Simulation summary

With a fit to the RPA's screening (on r²SCAN's bands), we obtain for TaMg₂LuN₄ (#13) a screening parameter μ of 1.42 Å⁻¹.

Calculations on Sr₃PBr₃ (#221) with a fit to the RPA's screening (on r²SCAN's bands) yield a screening parameter μ of 1.16 Å⁻¹.

Calculations on BaKAs (#194) with a fit to the RPA's screening (on r²SCAN's bands) yield a screening parameter μ of 1.15 Å⁻¹.

With a fit to the RPA's screening (on r²SCAN's bands), we obtain for HgBa₂P₂ (#36) a screening parameter μ of 1.19 Å⁻¹.

Calculations on SrBaAsI (#164) with a fit to the RPA's screening (on r²SCAN's bands) yield a screening parameter μ of 1.13 Å⁻¹.

With a fit to the RPA's screening (on r²SCAN's bands), we obtain for Al₂LiNaSe₄ (#82) a screening parameter μ of 1.15 Å⁻¹.

Calculations on La₂ICl₂ (#12) with a fit to the RPA's screening (on r²SCAN's bands) yield a screening parameter μ of 1.18 Å⁻¹.

Calculations on Zn5Te3S2 (I-4m2) with a fit to the RPA's screening (on r²SCAN's bands) yield a screening parameter μ of 1.21 Å⁻¹.

With a fit to the RPA's screening (on r²SCAN's bands), we obtain for CsCl-type CsI a screening parameter μ of 1.17 Å⁻¹.

With a fit to the RPA's screening (on r²SCAN's bands), we obtain for α-GeS a screening parameter μ of 1.24 Å⁻¹.

With a fit to the RPA's screening (on r²SCAN's bands), we obtain for NaGeB₃ (#8) a screening parameter μ of 1.27 Å⁻¹.

With a fit to the RPA's screening (on r²SCAN's bands), we obtain for NaBeP (P63/mmc) a screening parameter μ of 1.17 Å⁻¹.

Calculations on Tl₂Na₂SI₂ (#139) with a fit to the RPA's screening (on r²SCAN's bands) yield a screening parameter μ of 1.09 Å⁻¹.

With a fit to the RPA's screening (on r²SCAN's bands), we obtain for Cs2SrH4 (I4/mmm) a screening parameter μ of 1.13 Å⁻¹.

Calculations on ZnNaP (#129) with a fit to the RPA's screening (on r²SCAN's bands) yield a screening parameter μ of 1.20 Å⁻¹.

Calculations on Ti₃HfBa₄O₁₂ (#160) with a fit to the RPA's screening (on r²SCAN's bands) yield a screening parameter μ of 1.43 Å⁻¹.

Calculations on laffittite (HgAgAsS₃) with a fit to the RPA's screening (on r²SCAN's bands) yield a screening parameter μ of 1.28 Å⁻¹.

With a fit to the RPA's screening (on r²SCAN's bands), we obtain for Ba₂Na₂OTe₂ (#139) a screening parameter μ of 1.15 Å⁻¹.

With a fit to the RPA's screening (on r²SCAN's bands), we obtain for In2Se2S (R-3m) a screening parameter μ of 1.23 Å⁻¹.

Calculations on rhombohedral CsGeCl3 (R3m) with a fit to the RPA's screening (on r²SCAN's bands) yield a screening parameter μ of 1.16 Å⁻¹.

Calculations on cubic Li3Bi (Fm-3m) with a fit to the RPA's screening (on r²SCAN's bands) yield a screening parameter μ of 1.08 Å⁻¹.

With a fit to the RPA's screening (on r²SCAN's bands), we obtain for orthorhombic SiP₂ (#62) a screening parameter μ of 1.22 Å⁻¹.

Calculations on Sr₂PI (#166) with a fit to the RPA's screening (on r²SCAN's bands) yield a screening parameter μ of 1.17 Å⁻¹.

With a fit to the RPA's screening (on r²SCAN's bands), we obtain for AgRb₂C₃ (#160) a screening parameter μ of 1.15 Å⁻¹.